DFT results

LAK on r2SCAN geometries gives an H atom (neighbours Ga at 1.57 Å (which has 3 O); nearest O at 2.75 and 2.81 Å) at an O vacancy holding one H (charge 0; as H on metal; the missing O was bonded to 2 Ga and 2 Zn; nearest metals Ga at 1.7 Å, Zn at 2.5 Å, Ga at 2.9 Å, In at 3.3 Å and Zn at 3.5 Å) in InGaZnO4 (amorphous, low density, 5.24 g/cm³) (remark: a learned potential made the glass; this form is never the stable one in HSE06) an integrated s spin density within the atom's PAW sphere of 0.005 electrons.